r2SCAN+rVV10 gives the Pt(111)/w-Al0.67Sc0.33N(0001)/Pt(111) capacitor in short circuit (8 cation planes thick, ordered alloy with zigzag chains of the rarer cation, fcc Pt strained to fit the film, abrupt single-domain model, polarized from bottom to top, with one added N atom in the layer of cation plane 6 from the bottom, one per 55 Å², neutral cell, planes counted from the interface that the polarization points away from) (remark: not checked against measurements) a Bader charge averaged over the cations in cation plane 7 of 2.23 e and a Bader charge averaged over the cations in cation plane 8 of 2.19 e.

r2SCAN+rVV10 predicts that an MFM capacitor at V = 0 (film: Pca21 Hf0.5Zr0.5O2 (001), both electrodes: TiN (111) with N termination) (8 cation planes thick, ordered alloy, rock-salt TiN strained to fit the film, abrupt single-domain model, polarization counted from cubic fluorite, with 1/2 O removed for each outermost cation at its top interface, polarized toward the top interface, planes counted from the interface that the polarization points away from) (remark: not checked against measurements; an electrode reconstructed) has a Bader charge averaged over the cations in cation plane 7 of 2.66 e and a Bader charge averaged over the cations in cation plane 8 of 2.54 e.

r2SCAN+rVV10 predicts that the Mo/o-ZrO2/Mo stack in short circuit ((001)-oriented Pca2_1 film, (110)-oriented metal) (8 cation planes thick, bcc Mo strained to fit the film, abrupt single-domain model, polarization counted from cubic fluorite, with 1/2 O removed for each outermost cation at its top interface, polarized toward the top interface, planes counted from the interface that the polarization points away from) (remark: not checked against measurements) has a Bader charge averaged over the cations in cation plane 7 of 2.67 e and a Bader charge averaged over the cations in cation plane 8 of 2.07 e.

r2SCAN+rVV10 gives a shorted capacitor of polar (Pca21) Hf0.5Zr0.5O2 (001) between Ta(110) electrodes (8 cation planes thick, ordered alloy, bcc Ta strained to fit the film, abrupt single-domain model, polarization counted from cubic fluorite, polarized from bottom to top, with one O moved from the film's outermost layer into the electrode at the bottom interface, one per 79 Å², neutral cell, planes counted from the interface that the polarization points away from) (remark: not checked against measurements) a Bader charge averaged over the cations in cation plane 7 of 2.66 e and a Bader charge averaged over the cations in cation plane 8 of 2.21 e.

r2SCAN+rVV10 predicts that an MFM capacitor at V = 0 (film: Pca21 HfO2 (001), both electrodes: ZrB2 (0001) with Zr termination) (AlB2-structure ZrB2 strained onto a film of 8 cation planes, atomically abrupt contacts, single-domain state, zero of polarization at cubic fluorite, plane numbering follows the polarization direction) (remark: not checked against measurements) has a Bader charge averaged over the cations in cation plane 7 of 2.54 e and a Bader charge averaged over the cations in cation plane 8 of 1.92 e.

r2SCAN+rVV10 gives an MFM capacitor at V = 0 (film: Pca21 ZrO2 (001), both electrodes: TiN (111) with Ti termination) (10-cation-layer single-domain film, rock-salt TiN electrodes strained to match it, atomically abrupt interfaces, polarization relative to the cubic fluorite phase, layers counted from the interface at the tail of the polarization vector) (remark: not checked against measurements) a Bader charge averaged over the cations in cation plane 7 of 2.68 e, a Bader charge averaged over the cations in cation plane 8 of 2.67 e, a Bader charge averaged over the cations in cation plane 9 of 2.63 e and a Bader charge averaged over the cations in cation plane 10 of 1.90 e.

r2SCAN+rVV10 predicts that ferroelectric orthorhombic (Pca2_1) Hf0.5Zr0.5O2(001) sandwiched between RuAl(110) electrodes under short-circuit conditions (8 cation planes thick, ordered alloy, CsCl-type RuAl strained to fit the film, abrupt single-domain model, polarization counted from cubic fluorite, with 1 O removed for each outermost cation at its top interface, polarized toward the top interface, planes counted from the interface that the polarization points away from) (remark: not checked against measurements) has a Bader charge averaged over the cations in cation plane 7 of 2.65 e and a Bader charge averaged over the cations in cation plane 8 of 1.98 e.